Relaxed structures from a DFT study of interstitial H near the interface of Al2O3 on As-terminated GaAs(001)

They can include metastable forms and reference structures, such as a clean host or a free molecule. Learned potentials proposed many of the starting structures, and made any amorphous part.

A periodic cell (Al56As56Ga48H5O78, charge +1), relaxed in r2SCAN:
243
Lattice="11.3358 0 0 0 11.3358 0 -0.0883 -0.3394 31.3893" pbc="T T T"
As 9.622 3.447 0.062
As 7.636 7.205 0.223
As 3.636 3.53 0.259
As 1.095 6.543 0.268
As 0.879 0.39 0.383
H 11.323 5.517 0.459
As 10.314 10.028 0.555
As 4.878 10.243 0.688
As 6.597 0.664 0.917
Ga 8.612 5.224 1.468
Ga 11.146 2.489 1.639
Ga 6.286 8.492 1.644
Ga 2.571 5.176 1.675
Ga 5.362 2.708 1.773
Ga 0.023 8.069 1.825
Ga 2.732 11.022 1.926
Ga 8.601 10.994 2.091
H 4.831 7.433 2.331
As 7.061 3.965 3.045
As 9.841 6.673 3.147
As 1.26 3.8 3.202
As 4.113 1.175 3.291
As 9.947 1.172 3.342
As 3.989 6.506 3.266
As 1.421 9.478 3.275
As 7.198 9.598 3.522
Ga 8.395 2.559 4.626
Ga 5.671 5.266 4.603
Ga 11.243 5.277 4.607
Ga 2.695 2.521 4.723
Ga 2.771 8.09 4.732
Ga -0.009 10.963 4.681
Ga 5.562 11.055 4.693
Ga 8.56 8.018 4.756
As 1.361 1.042 6.121
As 7.031 1.103 6.062
As 4.202 3.917 6.056
As 9.83 3.915 6.075
As 1.341 6.655 6.075
As 7.018 6.688 6.086
As 9.926 9.534 6.095
As 4.201 9.555 6.071
Ga 5.606 2.499 7.49
Ga 11.251 2.469 7.493
Ga 2.792 5.302 7.515
Ga 8.436 5.297 7.526
Ga -0.018 8.114 7.511
Ga 5.625 8.15 7.495
Ga 2.791 10.966 7.527
Ga 8.462 10.977 7.468
As 9.857 1.05 8.909
As 4.218 1.068 8.902
As 1.358 3.872 8.898
As 7.019 3.886 8.92
As 4.203 6.744 8.906
As 9.869 6.726 8.901
As 1.381 9.528 8.916
As 7.049 9.565 8.891
Ga 2.788 2.47 10.328
Ga 8.44 2.469 10.334
Ga 5.626 5.335 10.324
Ga 11.274 5.296 10.314
Ga 8.46 8.139 10.323
Ga 11.278 10.937 10.314
Ga 5.65 11.004 10.32
Ga 2.792 8.139 10.355
As 1.37 1.015 11.694
As 4.209 3.927 11.715
As 9.819 3.927 11.729
As 1.365 6.688 11.731
As 7.06 6.723 11.75
As 4.222 9.593 11.709
As 7.067 1.053 11.769
As 9.85 9.544 11.75
Ga 11.234 2.434 13.026
Ga 5.669 2.555 13.118
Ga 11.244 8.068 13.128
Ga 5.662 8.203 13.099
Ga 2.783 5.296 13.18
Ga 2.816 10.99 13.159
Ga 8.474 10.964 13.23
Ga 8.429 5.314 13.259
As 1.341 3.752 14.442
As 9.936 1.077 14.549
As 4.242 1.177 14.49
As 4.269 6.797 14.511
As 1.364 9.476 14.469
As 7.02 9.527 14.624
As 7.017 3.875 14.693
As 9.89 6.712 14.675
Ga 11.213 5.019 15.913
Ga 2.813 8.164 15.934
Ga 0.096 10.961 15.907
Ga 5.646 11.121 15.908
Ga 2.782 2.482 15.998
Ga 5.471 5.298 16.033
Ga 8.521 2.418 16.088
Ga 8.524 8.21 16.128
As 1.901 6.049 17.019
As 9.558 10.138 17.139
As 3.69 10.188 17.153
As 1.837 0.598 17.396
As 3.684 4.329 17.444
As 7.027 1.012 17.543
As 10.115 3.573 17.505
As 7.038 6.68 17.495
H 5.931 2.099 17.718
H 1.408 6.274 18.435
Al 8.696 5.211 18.575
Al 10.046 9.843 19.401
Al 4.251 10.262 19.495
O 9.745 6.118 19.663
Al 6.407 7.397 19.714
O 10.916 8.332 19.942
O 5.083 8.738 20.012
O 5.313 0.292 20.083
O 8.187 4.35 20.142
O 8.419 10.14 20.112
O 2.734 1.993 20.241
O 2.252 7.504 20.213
O 2.585 10.317 20.168
Al 7.274 0.133 20.266
Al 1.486 0.576 20.383
O 5.483 3.252 20.405
O 5.141 6.26 20.437
Al 1.205 9.079 20.378
O 0.068 10.658 20.4
O 8.261 1.61 20.545
Al 4.447 1.799 20.557
O 0.266 1.968 20.586
O 0.364 4.637 20.597
Al 1.556 5.921 20.749
Al 3.956 7.555 20.692
Al 7.248 3.076 20.797
O 2.852 4.691 20.784
O 7.761 7.75 20.776
Al 1.543 3.274 20.908
Al 9.897 4.763 20.897
Al 9.607 7.426 20.894
Al 4.6 4.702 21.114
Al 9.991 1.669 21.262
Al 7.888 9.248 21.839
O 9.705 3.278 22.048
O 9.754 6.063 22.145
O 9.621 8.91 22.135
O 7.21 10.928 22.102
O 1.079 9.062 22.155
O 1.781 0.62 22.261
O 4.403 1.706 22.33
O 3.782 7.719 22.428
Al 10.95 10.134 22.362
O 10.152 0.415 22.481
O 1.341 6.377 22.476
O 7.016 2.919 22.577
O 4.855 4.538 22.834
O 1.498 3.446 22.856
Al 3.411 0.392 23.001
Al 2.086 7.918 22.998
O 4.152 10.245 22.958
O 6.7 8.528 23.151
Al 4.958 8.81 23.249
Al 5.453 2.617 23.425
Al 8.578 3.072 23.396
Al 1.355 1.804 23.537
Al 7.519 0.236 23.729
Al 1.33 5.061 23.657
Al 9.551 5.943 23.863
O 8.644 1.56 24.217
O 11.221 10.346 24.171
O 6.019 0.948 24.348
O 8.513 4.52 24.353
O 8.77 7.393 24.444
Al 10.056 0.422 24.497
O 2.745 1.136 24.48
O 8.669 10.427 24.541
O -0.025 1.819 24.578
Al 4.615 5.069 24.565
O 11.119 5.366 24.609
O 2.768 5.611 24.564
O 2.075 8.485 24.659
Al 6.758 7.671 24.799
O 4.963 3.333 24.932
O 4.944 8.239 24.924
O 6.302 5.939 25.009
Al 9.134 8.9 25.31
Al 0.796 9.529 25.376
Al 7.521 4.903 25.819
Al 3.506 9.002 25.785
O 4.259 10.599 25.947
Al 5.621 0.372 25.976
Al 2.862 0.549 26.164
O 7.589 8.532 26.243
Al -0.001 2.002 26.347
Al 2.734 6.043 26.346
O 10.743 8.76 26.27
Al 10.841 5.113 26.419
O 1.914 10.356 26.39
O 10.322 0.539 26.491
O 4.151 5.05 26.475
O 9.028 5.621 26.599
Al 4.741 3.398 26.703
O 4.471 1.527 26.819
O 1.713 1.874 26.812
O 7.003 0.067 26.906
O 6.572 3.847 26.945
O 1.134 5.63 26.947
O 10.646 3.476 26.957
O 3.177 7.686 26.954
Al 7.731 8.411 27.965
Al 11.133 8.699 28.079
Al 10.348 0.342 28.255
O 3.772 3.159 28.414
Al 8.86 5.659 28.375
O 7.436 6.739 28.452
Al 6.959 0.157 28.618
Al 1.726 2.364 28.556
O 9.424 8.614 28.6
Al 4.455 1.406 28.717
Al 6.83 3.577 28.712
O 10.56 5.512 28.723
O 1.05 7.632 28.672
Al 2.965 7.717 28.743
O 0.201 10.355 28.659
O 11.213 1.788 28.756
O 8.499 4.025 28.874
Al 1.052 5.748 28.876
O 5.161 -0.227 28.966
O 6.252 1.939 28.976
O 8.817 0.034 29.093
O 2.672 0.898 29.063
Al 10.56 3.555 29.067
O 1.088 3.908 29.143
O 2.915 5.913 29.078
O 7.128 9.538 29.216
O 4.862 7.798 29.278
O 5.669 4.861 29.381
O 2.963 9.437 29.363
Al 1.764 10.75 29.534
Al 3.907 4.498 29.613
Al 6.116 6.568 29.686
Al 4.784 9.559 29.695
Al 8.829 9.752 29.92
H 6.898 0.506 30.857

A periodic cell (Al56As56Ga48H5O78, charge +1), relaxed in r2SCAN:
243
Lattice="11.3358 0 0 0 11.3358 0 -0.0883 -0.3394 31.3893" pbc="T T T"
As 9.601 3.475 0.06
As 1.021 6.547 0.217
As 3.64 3.539 0.256
As 7.543 7.307 0.296
As 0.861 0.412 0.373
H 11.251 5.528 0.447
As 10.301 10.045 0.551
As 4.852 10.217 0.706
As 6.567 0.637 0.92
Ga 8.591 5.306 1.406
Ga 11.139 2.517 1.629
Ga 2.565 5.241 1.593
Ga 5.35 2.692 1.782
Ga 0.011 8.095 1.802
Ga 5.919 8.266 1.801
Ga 2.739 11.036 1.883
Ga 8.559 10.957 2.084
As 4.014 6.952 2.797
As 7.107 3.938 3.022
As 9.847 6.685 3.132
As 1.294 3.848 3.165
As 4.119 1.16 3.295
As 9.939 1.151 3.311
As 1.422 9.501 3.254
H 4.908 5.92 3.495
As 7.131 9.542 3.458
Ga 8.442 2.535 4.627
Ga 11.263 5.293 4.58
Ga 2.7 2.528 4.679
Ga 2.818 8.11 4.668
Ga 8.563 8.055 4.708
Ga -0.002 10.974 4.658
Ga 5.602 11.039 4.682
Ga 5.94 5.036 4.85
As 1.393 6.666 6.024
As 1.375 1.054 6.1
As 7.051 1.102 6.059
As 4.192 3.896 6.078
As 9.863 3.922 6.063
As 7.086 6.724 6.129
As 9.939 9.541 6.075
As 4.22 9.558 6.058
Ga 5.635 2.479 7.506
Ga 11.273 2.472 7.483
Ga 2.803 5.331 7.518
Ga 0.021 8.121 7.469
Ga 5.622 8.162 7.507
Ga 2.804 10.97 7.507
Ga 8.485 10.979 7.461
Ga 8.496 5.293 7.552
As 4.23 1.06 8.902
As 9.877 1.055 8.902
As 1.379 3.877 8.889
As 7.043 3.889 8.92
As 4.22 6.748 8.915
As 9.921 6.741 8.898
As 1.396 9.535 8.9
As 7.071 9.568 8.886
Ga 2.806 2.475 10.324
Ga 8.462 2.469 10.333
Ga 5.648 5.336 10.327
Ga 11.303 5.298 10.317
Ga 8.487 8.143 10.314
Ga 11.295 10.941 10.306
Ga 5.671 11.003 10.319
Ga 2.803 8.15 10.351
As 1.387 1.019 11.687
As 4.227 3.929 11.713
As 9.839 3.932 11.725
As 1.385 6.695 11.732
As 7.085 6.728 11.742
As 9.868 9.55 11.745
As 4.237 9.596 11.707
As 7.085 1.055 11.766
Ga 11.25 2.435 13.023
Ga 5.686 2.557 13.117
Ga 11.258 8.073 13.127
Ga 5.681 8.205 13.094
Ga 2.803 5.3 13.18
Ga 2.83 10.995 13.155
Ga 8.491 10.966 13.229
Ga 8.447 5.319 13.257
As 1.355 3.757 14.438
As 9.95 1.081 14.547
As 4.256 1.181 14.486
As 4.288 6.802 14.507
As 1.378 9.48 14.465
As 7.033 9.531 14.621
As 7.033 3.88 14.689
As 9.904 6.717 14.675
Ga 11.226 5.023 15.911
Ga 2.828 8.168 15.929
Ga 0.109 10.964 15.906
Ga 5.657 11.126 15.907
Ga 2.795 2.486 15.994
Ga 5.487 5.303 16.031
Ga 8.533 2.422 16.087
Ga 8.534 8.215 16.129
As 1.916 6.053 17.011
As 9.57 10.142 17.138
As 3.7 10.192 17.151
As 1.847 0.604 17.392
As 3.698 4.332 17.439
As 7.034 1.018 17.539
As 10.125 3.579 17.503
As 7.045 6.685 17.497
H 5.938 2.107 17.708
H 1.428 6.284 18.427
Al 8.699 5.211 18.577
Al 10.039 9.844 19.406
Al 4.245 10.262 19.498
O 9.74 6.117 19.671
Al 6.4 7.396 19.717
O 10.907 8.333 19.946
O 5.074 8.735 20.014
O 5.31 0.292 20.083
O 8.184 4.345 20.139
O 8.41 10.138 20.111
O 2.726 1.992 20.246
O 2.242 7.501 20.218
O 2.577 10.316 20.167
Al 7.268 0.131 20.276
Al 1.479 0.575 20.393
O 5.476 3.25 20.404
O 5.133 6.259 20.438
Al 1.196 9.078 20.382
O 0.062 10.658 20.402
O 8.254 1.607 20.547
Al 4.44 1.798 20.559
O 0.259 1.967 20.59
O 0.356 4.636 20.602
Al 3.947 7.553 20.695
Al 7.242 3.074 20.797
O 2.843 4.69 20.788
Al 1.547 5.919 20.761
O 7.753 7.748 20.78
Al 1.535 3.273 20.915
Al 9.89 4.762 20.905
Al 9.599 7.425 20.901
Al 4.592 4.7 21.115
Al 9.984 1.667 21.267
Al 7.878 9.244 21.846
O 9.697 3.275 22.051
O 9.612 8.909 22.138
O 7.203 10.925 22.105
O 9.744 6.061 22.154
O 1.071 9.062 22.159
O 1.772 0.62 22.266
O 4.394 1.704 22.331
O 3.771 7.717 22.431
Al 10.941 10.132 22.369
O 10.143 0.412 22.484
O 1.328 6.375 22.485
O 7.007 2.915 22.576
O 4.846 4.533 22.834
O 1.485 3.447 22.864
Al 3.403 0.393 23.007
Al 2.076 7.917 23.004
O 4.144 10.245 22.95
O 6.688 8.527 23.152
Al 4.946 8.811 23.251
Al 5.443 2.619 23.425
Al 8.568 3.068 23.398
Al 1.344 1.804 23.545
Al 7.508 0.233 23.734
Al 1.314 5.062 23.67
Al 9.538 5.941 23.874
O 8.633 1.557 24.218
O 11.21 10.344 24.176
O 6.007 0.946 24.349
O 8.497 4.517 24.351
O 8.754 7.394 24.445
Al 10.045 0.418 24.504
O 2.736 1.137 24.484
O 8.656 10.423 24.545
O -0.038 1.816 24.583
Al 4.603 5.067 24.566
O 11.104 5.37 24.624
O 2.759 5.612 24.565
O 2.064 8.487 24.664
Al 6.746 7.669 24.801
O 4.953 3.331 24.933
O 4.933 8.241 24.925
O 6.286 5.938 25.005
Al 9.119 8.897 25.318
Al 0.783 9.529 25.384
Al 7.502 4.897 25.815
Al 3.496 9.001 25.789
O 4.245 10.6 25.946
Al 5.607 0.372 25.98
Al 2.848 0.55 26.17
O 7.574 8.527 26.249
Al 2.728 6.042 26.348
O 10.728 8.758 26.274
Al -0.018 2 26.354
Al 10.825 5.123 26.445
O 1.9 10.359 26.396
O 10.304 0.535 26.492
O 4.143 5.049 26.475
O 8.998 5.623 26.593
Al 4.729 3.397 26.705
O 4.456 1.526 26.823
O 1.698 1.877 26.813
O 6.987 0.067 26.911
O 6.558 3.844 26.948
O 1.133 5.623 26.948
O 10.625 3.475 26.958
O 3.171 7.686 26.955
Al 7.712 8.411 27.973
Al 11.116 8.7 28.085
Al 10.328 0.337 28.259
O 3.761 3.163 28.413
Al 8.837 5.661 28.368
O 7.427 6.745 28.481
Al 6.941 0.153 28.624
Al 1.71 2.368 28.557
O 9.407 8.617 28.606
Al 4.441 1.409 28.723
O 11.195 1.786 28.748
Al 6.817 3.578 28.716
O 10.546 5.519 28.674
O 1.04 7.635 28.663
Al 2.957 7.718 28.745
O 0.186 10.355 28.66
O 8.491 4.023 28.868
Al 1.041 5.751 28.877
O 5.142 -0.225 28.976
O 6.238 1.94 28.98
Al 10.538 3.551 29.046
O 8.799 0.033 29.101
O 2.657 0.904 29.065
O 1.064 3.908 29.141
O 2.904 5.914 29.085
O 7.107 9.543 29.216
O 4.846 7.8 29.283
O 5.666 4.867 29.386
O 2.945 9.439 29.365
Al 1.749 10.754 29.533
Al 3.905 4.504 29.609
Al 6.108 6.576 29.719
Al 4.764 9.559 29.709
Al 8.803 9.747 29.931
H 6.86 0.482 30.858

A periodic cell (Al56As56Ga48H5O78, charge +1), relaxed in r2SCAN:
243
Lattice="11.3358 0 0 0 11.3358 0 -0.0883 -0.3394 31.3893" pbc="T T T"
As 9.657 3.537 0.045
As 7.564 7.472 0.229
As 3.589 3.575 0.258
As 1.219 6.646 0.289
As 0.864 0.423 0.377
H 0.166 5.561 0.459
As 10.318 10.049 0.551
As 4.834 10.139 0.728
As 6.539 0.574 0.92
Ga 8.962 5.619 1.076
Ga 11.188 2.559 1.644
Ga 5.271 2.606 1.708
Ga 2.721 5.315 1.727
Ga 0.066 8.124 1.838
Ga 5.911 8.203 1.902
Ga 2.732 11.015 1.887
Ga 8.576 10.957 2.086
H 7.666 4.691 2.418
As 9.863 6.721 3.138
As 4.259 6.753 3.08
As 1.329 3.874 3.17
As 4.083 1.145 3.308
As 9.937 1.183 3.296
As 6.824 3.74 3.276
As 1.44 9.51 3.29
As 7.143 9.567 3.466
Ga 11.271 5.29 4.58
Ga 5.549 5.352 4.639
Ga 2.866 8.083 4.648
Ga 2.683 2.537 4.714
Ga 8.452 2.493 4.709
Ga 8.515 8.059 4.739
Ga 5.584 11.036 4.692
Ga 11.32 10.985 4.662
As 1.381 6.688 6.018
As 1.348 1.059 6.112
As 7.022 1.085 6.095
As 4.162 3.933 6.075
As 9.853 3.944 6.071
As 7.018 6.689 6.084
As 9.92 9.546 6.073
As 4.201 9.565 6.07
Ga 5.6 2.52 7.489
Ga 11.253 2.483 7.496
Ga 2.76 5.322 7.517
Ga 8.438 5.309 7.525
Ga 0.001 8.127 7.466
Ga 5.625 8.159 7.489
Ga 2.786 10.978 7.513
Ga 8.462 10.964 7.483
As 4.211 1.081 8.892
As 9.854 1.059 8.905
As 1.346 3.887 8.907
As 7.019 3.898 8.917
As 9.883 6.744 8.877
As 4.196 6.753 8.897
As 1.376 9.54 8.901
As 7.045 9.563 8.899
Ga 2.784 2.481 10.324
Ga 8.435 2.476 10.33
Ga 5.619 5.347 10.317
Ga 11.262 5.311 10.313
Ga 8.466 8.141 10.315
Ga 2.787 8.15 10.343
Ga 11.275 10.945 10.306
Ga 5.643 11.014 10.313
As 1.366 1.024 11.687
As 4.206 3.937 11.71
As 9.811 3.938 11.725
As 1.36 6.7 11.724
As 7.059 6.73 11.742
As 4.214 9.603 11.701
As 9.847 9.553 11.743
As 7.06 1.061 11.763
Ga 11.228 2.443 13.018
Ga 5.663 2.563 13.113
Ga 11.239 8.078 13.123
Ga 5.658 8.212 13.088
Ga 2.777 5.306 13.172
Ga 2.809 10.998 13.153
Ga 8.468 10.971 13.222
Ga 8.42 5.321 13.257
As 1.335 3.761 14.434
As 9.929 1.085 14.541
As 4.236 1.185 14.485
As 4.263 6.806 14.502
As 1.358 9.484 14.464
As 7.013 9.535 14.616
As 7.009 3.882 14.69
As 9.884 6.72 14.669
Ga 11.206 5.026 15.905
Ga 2.806 8.171 15.926
Ga 0.089 10.969 15.9
Ga 5.638 11.127 15.902
Ga 2.775 2.49 15.991
Ga 5.462 5.306 16.025
Ga 8.514 2.423 16.082
Ga 8.516 8.218 16.12
As 1.894 6.056 17.011
As 9.55 10.147 17.131
As 3.682 10.194 17.146
As 1.829 0.606 17.39
As 3.677 4.337 17.437
As 7.019 1.017 17.537
As 10.108 3.577 17.497
As 7.029 6.686 17.486
H 5.922 2.103 17.712
H 1.398 6.279 18.427
Al 8.685 5.213 18.564
Al 10.034 9.847 19.394
Al 4.238 10.263 19.489
O 9.733 6.119 19.653
Al 6.394 7.398 19.706
O 10.902 8.335 19.933
O 5.069 8.738 20.005
O 5.301 0.291 20.076
O 8.175 4.35 20.132
O 8.406 10.14 20.103
O 2.721 1.992 20.24
O 2.239 7.505 20.207
O 2.572 10.318 20.163
Al 7.262 0.134 20.256
Al 1.473 0.575 20.382
O 5.471 3.25 20.398
O 5.128 6.26 20.431
Al 1.191 9.079 20.372
O 0.055 10.659 20.395
O 8.25 1.609 20.538
Al 4.435 1.798 20.552
O 0.254 1.967 20.58
O 0.352 4.636 20.59
Al 1.544 5.92 20.741
Al 3.943 7.555 20.685
Al 7.237 3.075 20.787
O 2.838 4.69 20.78
O 7.748 7.751 20.767
Al 1.53 3.273 20.904
Al 9.884 4.762 20.886
Al 9.593 7.427 20.883
Al 4.588 4.701 21.106
Al 9.979 1.668 21.257
Al 7.874 9.248 21.83
O 9.693 3.278 22.04
O 9.739 6.063 22.132
O 9.607 8.91 22.126
O 1.064 9.063 22.149
O 7.197 10.928 22.092
O 1.765 0.619 22.26
O 4.391 1.703 22.325
O 3.768 7.72 22.421
Al 10.935 10.133 22.358
O 10.142 0.416 22.479
O 1.328 6.377 22.468
O 7.003 2.915 22.567
O 4.842 4.533 22.827
O 1.481 3.443 22.852
Al 3.396 0.395 22.998
Al 2.072 7.918 22.991
O 4.134 10.245 22.955
O 6.685 8.529 23.141
Al 4.943 8.812 23.242
Al 5.442 2.616 23.418
Al 8.565 3.07 23.387
Al 1.338 1.802 23.539
Al 1.32 5.06 23.647
Al 7.505 0.236 23.72
Al 9.534 5.943 23.849
O 8.63 1.56 24.211
O 11.199 10.338 24.17
O 6.006 0.945 24.344
O 8.497 4.519 24.342
O 8.758 7.393 24.431
Al 10.039 0.419 24.497
O 2.733 1.14 24.478
O 8.651 10.427 24.534
O -0.039 1.81 24.587
Al 4.604 5.066 24.557
O 11.103 5.362 24.59
O 2.758 5.61 24.554
O 2.059 8.483 24.653
Al 6.744 7.672 24.788
O 4.962 3.332 24.928
O 4.93 8.241 24.916
O 6.289 5.94 24.998
Al 9.123 8.899 25.298
Al 0.78 9.525 25.374
Al 7.506 4.902 25.808
Al 3.492 9.004 25.778
O 4.247 10.599 25.944
Al 5.61 0.371 25.974
Al 2.85 0.549 26.161
O 7.577 8.531 26.228
Al 2.726 6.044 26.336
O 10.726 8.758 26.269
Al -0.021 1.988 26.36
Al 10.827 5.111 26.392
O 1.9 10.357 26.381
O 10.294 0.53 26.497
O 4.141 5.048 26.463
O 9.017 5.62 26.582
Al 4.733 3.397 26.699
O 4.458 1.526 26.817
O 1.698 1.871 26.813
O 6.985 0.068 26.913
O 6.56 3.853 26.945
O 1.119 5.626 26.921
O 3.163 7.688 26.944
O 10.632 3.479 26.951
Al 7.717 8.416 27.95
Al 11.113 8.7 28.081
Al 10.318 0.328 28.267
O 3.781 3.166 28.409
Al 8.851 5.664 28.355
O 7.43 6.74 28.443
Al 6.941 0.142 28.626
Al 1.707 2.361 28.555
O 9.404 8.61 28.603
Al 4.447 1.41 28.718
O 11.187 1.786 28.739
Al 6.821 3.579 28.712
O 10.55 5.521 28.713
O 1.034 7.626 28.654
Al 2.951 7.718 28.735
O 0.189 10.354 28.657
Al 1.044 5.745 28.836
O 8.496 4.026 28.856
O 5.139 -0.224 28.992
O 6.245 1.939 28.979
Al 10.545 3.561 29.021
O 2.903 5.904 29.041
O 8.794 0.014 29.12
O 2.66 0.907 29.068
O 1.07 3.91 29.123
O 7.093 9.537 29.189
O 4.837 7.794 29.27
O 5.677 4.876 29.398
O 2.94 9.438 29.359
Al 1.749 10.756 29.536
Al 3.909 4.509 29.6
Al 6.117 6.591 29.684
Al 4.758 9.553 29.712
Al 8.78 9.712 29.951
H 6.81 0.428 30.854

A periodic cell (Al56As56Ga48H5O78, charge -1), relaxed in r2SCAN:
243
Lattice="11.3358 0 0 0 11.3358 0 -0.0883 -0.3394 31.3893" pbc="T T T"
As 9.659 3.369 0.051
As 1.663 1.071 0.239
As 3.83 3.701 0.311
As 1.104 6.515 0.254
H 0.06 5.44 0.496
As 6.96 6.663 0.549
As 10.148 9.974 0.489
H 5.855 5.601 0.665
As 4.908 10.139 0.729
As 6.594 0.585 0.931
Ga 11.28 2.313 1.512
Ga 8.715 5.069 1.565
Ga 2.694 5.299 1.722
Ga 11.254 8.123 1.676
Ga 5.458 2.662 1.801
Ga 2.853 11.123 1.836
Ga 5.777 8.221 2.022
Ga 8.562 10.855 2.045
As 1.31 3.804 3.122
As 7.115 3.914 3.124
As 9.886 6.667 3.13
As 1.425 9.529 3.117
As 4.167 6.749 3.156
As 9.939 1.105 3.251
As 4.209 1.158 3.341
As 7.148 9.521 3.5
Ga 5.651 5.329 4.543
Ga 8.482 2.495 4.622
Ga 11.307 5.257 4.553
Ga 2.777 8.141 4.612
Ga 0.018 10.952 4.578
Ga 2.726 2.538 4.667
Ga 8.563 8.009 4.729
Ga 5.634 11.026 4.724
As 4.23 3.932 6.021
As 1.381 6.686 6.015
As 1.379 1.037 6.065
As 7.091 1.088 6.085
As 9.886 3.907 6.053
As 7.041 6.672 6.081
As 9.963 9.532 6.051
As 4.195 9.558 6.058
Ga 5.636 2.507 7.449
Ga 11.292 2.458 7.456
Ga 2.816 5.322 7.459
Ga 8.469 5.28 7.493
Ga 0.01 8.11 7.458
Ga 5.636 8.149 7.456
Ga 2.801 10.976 7.489
Ga 8.512 10.956 7.454
As 9.898 1.044 8.901
As 4.237 1.077 8.877
As 1.391 3.878 8.87
As 7.046 3.881 8.909
As 4.226 6.742 8.892
As 9.897 6.724 8.877
As 1.397 9.529 8.895
As 7.072 9.556 8.875
Ga 2.814 2.477 10.3
Ga 8.467 2.461 10.31
Ga 5.649 5.333 10.301
Ga 11.299 5.292 10.282
Ga 2.811 8.141 10.324
Ga 8.482 8.131 10.297
Ga 11.304 10.932 10.299
Ga 5.671 11.005 10.285
As 1.396 1.018 11.684
As 4.232 3.927 11.71
As 9.844 3.926 11.716
As 1.384 6.688 11.718
As 7.083 6.719 11.742
As 9.867 9.54 11.742
As 4.243 9.594 11.694
As 7.087 1.05 11.756
Ga 11.254 2.431 13.013
Ga 5.691 2.55 13.105
Ga 11.261 8.065 13.115
Ga 5.682 8.203 13.083
Ga 2.838 10.99 13.142
Ga 2.8 5.297 13.164
Ga 8.452 5.311 13.244
Ga 8.491 10.961 13.215
As 1.355 3.754 14.44
As 9.95 1.077 14.545
As 4.262 1.175 14.488
As 4.286 6.799 14.507
As 1.381 9.477 14.463
As 7.034 9.527 14.623
As 7.035 3.874 14.69
As 9.907 6.711 14.675
Ga 11.228 5.019 15.914
Ga 2.828 8.165 15.928
Ga 0.114 10.965 15.902
Ga 5.658 11.119 15.912
Ga 2.797 2.48 15.988
Ga 5.485 5.296 16.026
Ga 8.534 2.417 16.087
Ga 8.537 8.213 16.124
As 1.92 6.047 17.021
As 9.581 10.135 17.146
As 3.697 10.191 17.164
As 1.849 0.604 17.398
As 3.701 4.325 17.442
As 10.12 3.578 17.513
As 7.046 6.681 17.505
As 7.039 1.009 17.552
H 5.942 2.096 17.726
H 1.433 6.269 18.44
Al 8.697 5.208 18.591
Al 10.039 9.845 19.416
Al 4.239 10.267 19.512
O 9.742 6.112 19.686
Al 6.395 7.397 19.719
O 10.902 8.332 19.954
O 5.07 8.739 20.021
O 5.304 0.295 20.1
O 8.407 10.137 20.116
O 8.18 4.348 20.158
O 2.236 7.496 20.235
O 2.573 10.315 20.19
Al 7.267 0.133 20.281
O 2.721 1.986 20.276
Al 1.477 0.572 20.439
O 5.474 3.248 20.425
O 5.123 6.262 20.439
Al 1.19 9.076 20.398
O 0.062 10.656 20.418
O 8.25 1.61 20.561
Al 4.436 1.796 20.588
O 0.257 1.963 20.618
O 0.355 4.629 20.63
Al 3.942 7.559 20.707
Al 7.241 3.075 20.82
O 2.841 4.681 20.807
Al 1.548 5.911 20.785
O 7.748 7.746 20.785
Al 9.889 4.76 20.925
Al 9.596 7.424 20.912
Al 1.532 3.266 20.96
Al 4.592 4.705 21.128
Al 9.98 1.663 21.29
Al 7.871 9.241 21.855
O 9.692 3.274 22.067
O 9.605 8.905 22.141
O 7.204 10.924 22.112
O 9.747 6.063 22.167
O 1.059 9.053 22.172
O 1.769 0.629 22.308
O 4.387 1.71 22.358
O 3.766 7.726 22.44
Al 10.928 10.129 22.391
O 10.123 0.401 22.492
O 1.332 6.367 22.507
O 7.011 2.918 22.597
O 4.855 4.565 22.84
O 1.488 3.446 22.906
O 4.154 10.258 22.937
Al 2.072 7.914 23.021
Al 3.401 0.397 23.053
O 6.679 8.527 23.154
Al 4.938 8.821 23.265
Al 5.454 2.602 23.449
Al 8.575 3.066 23.424
Al 1.352 1.804 23.614
Al 7.515 0.223 23.747
Al 1.318 5.066 23.714
Al 9.551 5.951 23.893
O 8.629 1.551 24.236
O 11.203 10.341 24.187
O 6.01 0.94 24.351
O 8.508 4.526 24.358
O 8.758 7.405 24.443
O 2.742 1.115 24.535
Al 10.043 0.414 24.554
O -0.059 1.815 24.61
Al 4.605 5.079 24.574
O 2.768 5.625 24.59
O 8.653 10.412 24.561
O 11.108 5.391 24.65
O 2.064 8.497 24.668
Al 6.738 7.68 24.81
O 4.94 3.341 24.926
O 4.929 8.266 24.938
O 6.292 5.948 25.008
Al 9.123 8.889 25.347
Al 0.778 9.526 25.396
Al 7.517 4.912 25.818
Al 3.478 9.028 25.816
Al 5.609 0.374 25.988
O 4.244 10.613 25.994
Al 2.835 0.572 26.273
O 7.565 8.509 26.256
O 10.736 8.75 26.284
Al -0.045 2.012 26.405
Al 2.743 6.04 26.392
O 1.899 10.354 26.393
O 10.302 0.513 26.5
O 4.17 5.056 26.482
Al 10.829 5.146 26.494
O 8.984 5.663 26.609
Al 4.748 3.402 26.704
O 4.501 1.559 26.809
O 1.694 1.978 26.752
O 6.99 0.051 26.91
O 10.572 3.495 26.946
O 6.589 3.823 26.907
O 1.146 5.622 26.961
O 3.171 7.696 26.96
Al 7.719 8.427 27.98
Al 11.126 8.716 28.121
Al 10.337 0.31 28.282
O 3.738 3.152 28.429
Al 8.854 5.668 28.39
Al 1.759 2.375 28.527
Al 6.95 0.163 28.628
O 7.484 6.782 28.582
O 9.401 8.663 28.572
O 2.695 0.81 28.748
Al 4.46 1.401 28.7
O 11.212 1.785 28.67
Al 6.841 3.573 28.682
O 10.564 5.53 28.659
O 1.047 7.637 28.679
O 0.212 10.361 28.688
Al 2.96 7.734 28.754
O 8.495 4.038 28.874
Al 1.057 5.752 28.925
O 5.165 -0.212 29.009
O 6.252 1.948 28.95
O 2.924 5.915 29.044
O 8.782 0.032 29.086
Al 10.558 3.534 29.077
O 1.074 3.899 29.129
O 5.67 4.869 29.247
O 4.862 7.796 29.248
O 7.071 9.525 29.212
O 2.98 9.437 29.374
Al 3.928 4.516 29.604
Al 1.788 10.774 29.581
Al 6.076 6.557 29.668
Al 4.804 9.553 29.722
Al 8.76 9.752 29.956
H 6.904 0.408 30.867
